Al5Ti2 (space group P-1), neutral Al-on-Ti antisite (Al_Ti), aluminum-rich, 28 atoms/cell by DFT-r2SCAN => ΔE_f -0.54 eV
PtRh (100) surface (space group P4/nmm), t_film = 10.9 Å by DFT-r2SCAN => mean distance to the closest neighbouring atom 2.623 Å, film thickness t from the outermost nuclear positions 9.300 Å, closest atom–atom distance 2.574 Å
r-BN, N-site Si (Si_N), 1-in-32 replacement by DFT (LDA) => total spin moment per cell 1 μ_B, largest atomic spin magnetic moment 0.651 μ_B
AlCu3Ga4La2 (space group P-4m2) by r2SCAN+SOC => average DOS within approximately ±0.4 eV of the Fermi level 0.424 states/eV per atom
AuNiPdSn2 (11-20) surface (space group P3m1), t_film = 6.6 Å by DFT-PBEsol (remark: doubtful) => average DOS within approximately ±0.2 eV of the Fermi level 0.483 states/eV per atom
BaBr2HgO2Pb (010) surface (space group Cm), t_film = 10.3 Å by MS-PBEl (remark: doubtful: it includes the strain energy of another functional's geometry) => E_surf 0.23 J m-2
Co2MoSi3Ti3 (space group Amm2) by r2SCAN+rVV10 => V/N 13.4 Å^3/atom
Pb3S3Se2Sn2 (space group Cm), Se-site As (As_Se) (next to 6 Pb), 1-in-6 replacement by WC (remark: doubtful: it includes the strain energy of another functional's geometry) => ΔE_sub 1.94 eV
Pb5SSe3Te (010) surface (space group Cm), t_film = 6.5 Å by HISS => theoretical lowest direct band-gap energy E_dir 1.486 eV
AgAu2Nb, (110)-oriented film, thickness ~8 Å, Zn replacing the outermost Ag atoms by SOGGA (remark: doubtful) => average DOS within approximately ±0.2 eV of the Fermi level 0.829 states/eV per atom
ramsdellite-type O2Ti (100) surface, t_film = 18.8 Å by HSE03 (remark: doubtful: it includes the strain energy of another functional's geometry) => E_surf 0.53 J m-2 [measured: O2Ti (rutile, P42/mnm): mean surface energy 2.2 J/m² (anhydrous surface)]
tetragonal CdCu2GeSe4, Cu-site Ga (Ga_Cu), 1-in-8 replacement by optB88-vdW (remark: doubtful: it includes the strain energy of another functional's geometry) => ΔE_sub -0.05 eV
Cd2HgZnS4 (space group I-42m) by WC (remark: doubtful: it includes the strain energy of another functional's geometry) => formation energy per atom -0.57 eV/atom
InGaAl2P4 (space group I-4), Si substituting for Al (site 2 of 2), 1 in 10 by DFT-r2SCAN => ΔE_sub 2.29 eV
NaNiO2 (100) surface (space group Pmmn), t_film = 11.2 Å by DFT-PBEsol => average DOS within approximately ±0.2 eV of the Fermi level 0.515 states/eV per atom, spin polarisation of the electronic states near the Fermi level -41.21 %, largest atomic spin magnetic moment 1.377 μ_B
Ag7Al3 (space group Pmm2), (110) surface, 9.4 Å film by DFT-HSE06 => average DOS within approximately ±0.2 eV of the Fermi level 0.260 states/eV per atom
BaVSn2F8 (space group P-1), (110) surface, 10.4 Å film by DFT-r2SCAN => largest atomic spin magnetic moment 2.388 μ_B
Li2CdTl (space group F-43m), (110) surface, 9.5 Å film by DFT-PBEsol => work function Φ 3.98 eV
BIr (11-20) surface (space group P-6m2), t_film = 10.6 Å by DFT-HSE06 => theoretical electronic band gap 0.00 eV
Sc2S3 (space group Fddd), (010) surface, 5.1 Å film by vdW-DF3-opt1 (remark: doubtful: it includes the strain energy of another functional's geometry) => E_surf 0.67 J m-2
YScCu (space group P4/nmm), (100) surface, 11.1 Å film by DFT-r2SCAN => E_surf 1.27 J m-2
In2PdSn4Sr2 (101) surface (space group I4/mmm), t_film = 22.7 Å by DFT-HSE06 => work function Φ 3.80 eV
CaNiSrZn (space group R3m) by r2SCAN+rVV10 => average DOS within approximately ±0.2 eV of the Fermi level 0.607 states/eV per atom
Cd2Zn3S5 (space group Cm), P substituting for S (next to 4 Zn), 1 in 15 by DFT-PBEsol (remark: doubtful) => theoretical widest band gap in the vicinity of the Fermi level 1.343 eV
HgZn3S3Te (space group P3m1) by DFT-HSE06 => theoretical widest band gap in the vicinity of the Fermi level 0.734 eV, theoretical energy of the lowest unoccupied state relative to the highest occupied state 0.734 eV
SSeTa (space group R3m), two-dimensional crystal, 2 ML by r2SCAN+rVV10 => average DOS within approximately ±0.2 eV of the Fermi level 0.765 states/eV per atom
Al5Ir4Pt (110) surface (space group P4/mmm), t_film = 6.2 Å by DFT-r2SCAN => theoretical electronic band gap 0.00 eV
MgRh2, (10-10)-oriented film, thickness ~13 Å, In replacing the outermost Mg atoms by vdW-DF-C09 => work function Φ 4.46 eV
LaH2I (space group P-3m1), Y substituting for La, 12.5% Y by HSE06+D3 => lattice parameter a 4.056 Å, length of lattice vector c 11.44 Å, mean dopant–neighbour distance over the 7 closest atoms 2.362 Å, relative change in mean atomic volume -2.165 %
TaW4Zr (space group P63mc) by DFT-r2SCAN => average DOS within approximately ±0.4 eV of the Fermi level 0.547 states/eV per atom, formation energy referenced to the P63/mmc phases of TaW2 and ZrW2 -7.948 meV per atom
NiAl4 (space group I4/mmm), (110) surface, 3.9 Å film by DFT-r2SCAN => work function Φ 4.53 eV
AgMgSr2 (space group Fm-3m), Mg-site Pb (Pb_Mg), 1-in-8 replacement by DFT-r2SCAN => lattice parameter a 8.085 Å, mean dopant–neighbour distance over the 8 closest atoms 3.419 Å, relative change in mean atomic volume -0.185 %